Calculations on the reaction Ge-Se + HF → Ge-F + H-Se of one molecule with one Ge-Se bond in glassy GeSe (breaking one 2.55 Å bond, chosen for its low saddle-point energy, between an attacked Ge with 2 Se ligands and a leaving Se linking 2 Ge at an angle of 107°) with r2SCAN+rVV10 (remark: this method missed its lab check on reaction energies; a learned potential made the glass; the attacked bond doesn't fully break) yield a ΔG_rxn (25 °C, each gas at 1 bar) of 0.19 eV, a ΔG_rxn (400 °C, each gas at 1 bar) of 0.72 eV and a ΔG_rxn (900 °C, each gas at 1 bar) of 1.38 eV.
Calculations on the reaction Zr-O + NH3 → Zr-NH2 + H-O of one molecule with one Zr-O bond in glassy Zr₂Al₂O₇ (at one representative 2.17 Å Zr–O bond, attacked Zr coordinated by 8 O, leaving O by 1 Al and 2 Zr at 97° and 112° to that bond) with r2SCAN+rVV10 (remark: this method missed its lab check on reaction energies; a learned potential made the glass; other bonds change too; the search is unsure in glasses with a metal; the attacked bond doesn't fully break) yield a ΔG_rxn (25 °C, each gas at 1 bar) of 3.17 eV, a ΔG_rxn (400 °C, each gas at 1 bar) of 3.87 eV and a ΔG_rxn (900 °C, each gas at 1 bar) of 4.76 eV.
With r2SCAN+rVV10, we obtain for the reaction Si-Si + HCl → Si-Cl + H-Si of one molecule with one Si-Si bond in amorphous SiOₓ with x = 1.75 (modelled as Si40O70) (at one 2.35 Å bond picked for a low transition state, with the attacked Si bonded to 3 O and 1 Si, and the leaving Si to 3 O and 1 Si at angles of 105°, 112° and 116° to the bond) (remark: this method missed its lab check on reaction energies; the glass is a bond-switching model) a ΔG_rxn (25 °C, each gas at 1 bar) of 0.11 eV, a ΔG_rxn (400 °C, each gas at 1 bar) of 0.71 eV and a ΔG_rxn (900 °C, each gas at 1 bar) of 1.49 eV.
Calculations on the reaction P-O + H2S → P-SH + H-O of one molecule with one P-O bond in borophosphosilicate glass with three B and two P to 14 Si (modelled as Si28B6P4O75) (at one 1.59 Å bond picked as typical, with the attacked P bonded to 4 O, and the leaving O to 1 P and 1 Si at an angle of 129° to the bond) with r2SCAN+rVV10 (remark: this method missed its lab check on reaction energies; the glass is a bond-switching model) yield a ΔG_rxn (25 °C, each gas at 1 bar) of 1.20 eV, a ΔG_rxn (400 °C, each gas at 1 bar) of 1.79 eV and a ΔG_rxn (900 °C, each gas at 1 bar) of 2.52 eV.
Calculations on the reaction Si-O + H2 → Si-H + H-O of one molecule with one Si-O bond in glassy La₂Si₂O₇ (at one 1.63 Å bond between the attacked Si (bonded to 4 O) and the leaving O (bonded to 1 Si and 2 La, at 99° and 124° to the bond), selected for its low transition state) with r2SCAN+rVV10 (remark: this method missed its lab check on reaction energies; a learned potential made the glass; other bonds change too; the search is unsure in glasses with a metal; includes a lasting rearrangement of the glass) yield a ΔG_rxn (25 °C, each gas at 1 bar) of 1.05 eV, a ΔG_rxn (400 °C, each gas at 1 bar) of 1.53 eV and a ΔG_rxn (900 °C, each gas at 1 bar) of 2.17 eV.
With r2SCAN+rVV10, we obtain for the reaction Si-O + HBr → Si-Br + H-O of one molecule with one Si-O bond in amorphous Si₃₆F₈O₆₈ representing fluorosilicate glass (SiOF) with 7 at.% F (one bond picked for low TS energy, r = 1.62 Å, attacked Si coordination: 1 F + 3 O, leaving O coordination: 2 Si, angle at leaving atom: 122°) (remark: this method missed its lab check on reaction energies; the glass is a bond-switching model; the attacked bond doesn't fully break) a ΔG_rxn (25 °C, each gas at 1 bar) of 1.08 eV, a ΔG_rxn (400 °C, each gas at 1 bar) of 1.64 eV and a ΔG_rxn (900 °C, each gas at 1 bar) of 2.36 eV.
With r2SCAN+rVV10, we obtain for the reaction Si-H + HBr → Si-Br + H2 of one molecule with one Si-H bond in silicon-rich a-SiN:H ([H] = 13 at.%, cell composition Si₅₂N₅₆H₁₆) (a single 1.48 Å bond taken as typical, Si under attack has 1 Si–H and 3 Si–N bonds, leaving H is bonded to 1 Si) (remark: this method missed its lab check on reaction energies; the glass is a bond-switching model; the molecule splits at another bond first) a reaction free energy (25 °C, 1 bar of each gas, by-product in the gas phase) of -0.76 eV, a reaction free energy (400 °C, 1 bar of each gas, by-product in the gas phase) of -0.66 eV and a reaction free energy (900 °C, 1 bar of each gas, by-product in the gas phase) of -0.56 eV.
With r2SCAN+rVV10, we obtain for the reaction Si-O + H2 → Si-H + H-O of one molecule with one Si-O bond in glassy Al₂SiO₅ (single typical site, bond length 1.62 Å, target Si coordination: 5 O, leaving O coordination: 1 Si and 2 Al, angles to the bond at O: 93°, 132°) (remark: this method missed its lab check on reaction energies; a learned potential made the glass; other bonds change too; the search is unsure in glasses with a metal; the attacked bond doesn't fully break) a ΔG_rxn (25 °C, each gas at 1 bar) of 2.21 eV, a ΔG_rxn (400 °C, each gas at 1 bar) of 2.72 eV and a ΔG_rxn (900 °C, each gas at 1 bar) of 3.41 eV.
Calculations on the reaction Sn-O + HCl → Sn-Cl + H-O of one molecule with one Sn-O bond in amorphous SnO2 (at one 2.05 Å bond picked for a low transition state, with the attacked Sn bonded to 5 O, and the leaving O to 3 Sn at angles of 106° and 126° to the bond) with r2SCAN+rVV10 (remark: this method missed its lab check on reaction energies; a learned potential made the glass; other bonds change too; the search is unsure in glasses with a metal; the molecule falls apart with no barrier; the attacked bond doesn't fully break) yield a ΔG_rxn (25 °C, each gas at 1 bar) of 0.88 eV, a ΔG_rxn (400 °C, each gas at 1 bar) of 1.50 eV and a ΔG_rxn (900 °C, each gas at 1 bar) of 2.30 eV.
With r2SCAN+rVV10, we obtain for the reaction La-O + H2 → La-H + H-O of one molecule with one La-O bond in glassy LaAlO₃ (one scissile bond of 2.79 Å picked for a low-energy TS, attacked La centre bearing 6 O, departing O bearing 4 La at 87°, 127° and 130° to the scissile bond) (remark: this method missed its lab check on reaction energies; a learned potential made the glass; other bonds change too; the search is unsure in glasses with a metal; the attacked bond doesn't fully break) a ΔG_rxn (25 °C, each gas at 1 bar) of 0.52 eV, a ΔG_rxn (400 °C, each gas at 1 bar) of 1.03 eV and a ΔG_rxn (900 °C, each gas at 1 bar) of 1.73 eV.
Calculations on the reaction As-Se + NH3 → As-NH2 + H-Se of one molecule with one As-Se bond in amorphous As2Se3 (at one 2.5 Å bond picked as typical, with the attacked As bonded to 3 Se, and the leaving Se to 2 As at an angle of 88° to the bond) with r2SCAN+rVV10 (remark: this method missed its lab check on reaction energies; a learned potential made the glass; the attacked bond doesn't fully break) yield a ΔG_rxn (25 °C, each gas at 1 bar) of 1.42 eV, a ΔG_rxn (400 °C, each gas at 1 bar) of 1.99 eV and a ΔG_rxn (900 °C, each gas at 1 bar) of 2.68 eV.
With r2SCAN+rVV10, we obtain for the reaction Zr-O + H2S → Zr-SH + H-O of one molecule with one Zr-O bond in glassy ZrO₂ (attack on Zr bonded to 7 O, cleaving one typical 2.18 Å bond to O that links 3 Zr, at 102° and 103° to that bond) (remark: this method missed its lab check on reaction energies; a learned potential made the glass; other bonds change too; the search is unsure in glasses with a metal; the attacked bond doesn't fully break) a ΔG_rxn (25 °C, each gas at 1 bar) of 2.37 eV, a ΔG_rxn (400 °C, each gas at 1 bar) of 3.04 eV and a ΔG_rxn (900 °C, each gas at 1 bar) of 3.89 eV.
Calculations on the reaction Si-O + HCl → Si-Cl + H-O of one molecule with one Si-O bond in borosilicate glass (Si₃₀B₈O₇₂ model, Si:B = 15:4) (for one representative 1.62 Å Si–O bond, attacked Si coordinated by 4 O, leaving O by 2 Si, Si–O–Si angle 130°) with r2SCAN+rVV10 (remark: this method missed its lab check on reaction energies; the glass is a bond-switching model) yield a ΔG_rxn (25 °C, each gas at 1 bar) of 1.32 eV, a ΔG_rxn (400 °C, each gas at 1 bar) of 1.90 eV and a ΔG_rxn (900 °C, each gas at 1 bar) of 2.64 eV.
Calculations on the reaction Si-O + HBr → Si-Br + H-O of one molecule with one Si-O bond in glassy Hf₂Si₂O₅N₂ (breaking one 1.64 Å bond, chosen for its low saddle-point energy, between an attacked Si with 4 O ligands and a leaving O linking 2 Si at an angle of 135°) with r2SCAN+rVV10 (remark: this method missed its lab check on reaction energies; a learned potential made the glass; other bonds change too; the search is unsure in glasses with a metal; the molecule splits at another bond first) yield a ΔG_rxn (25 °C, each gas at 1 bar) of 1.53 eV, a ΔG_rxn (400 °C, each gas at 1 bar) of 2.10 eV and a ΔG_rxn (900 °C, each gas at 1 bar) of 2.84 eV.
Calculations on the reaction Ge-Se + HBr → Ge-Br + H-Se of one molecule with one Ge-Se bond in glassy GeSe₂ (attack on Ge bonded to 3 Se, cleaving one typical 2.65 Å bond to Se that links 3 Ge, at 97° and 105° to that bond) with r2SCAN+rVV10 (remark: this method missed its lab check on reaction energies; a learned potential made the glass; the attacked bond doesn't fully break) yield a ΔG_rxn (25 °C, each gas at 1 bar) of 1.16 eV, a ΔG_rxn (400 °C, each gas at 1 bar) of 1.68 eV and a ΔG_rxn (900 °C, each gas at 1 bar) of 2.34 eV.
With r2SCAN+rVV10, we obtain for the reaction Si-O + HCl → Si-Cl + H-O of one molecule with one Si-O bond in glassy MgSiO₃ (single typical site, bond length 1.6 Å, target Si coordination: 4 O, leaving O coordination: 1 Si and 2 Mg, angles to the bond at O: 103°, 137°) (remark: this method missed its lab check on reaction energies; a learned potential made the glass; other bonds change too; the search is unsure in glasses with a metal; the molecule splits at another bond first; counted from a lower form of the glass) a ΔG_rxn (25 °C, each gas at 1 bar) of 0.93 eV, a ΔG_rxn (400 °C, each gas at 1 bar) of 1.52 eV and a ΔG_rxn (900 °C, each gas at 1 bar) of 2.27 eV.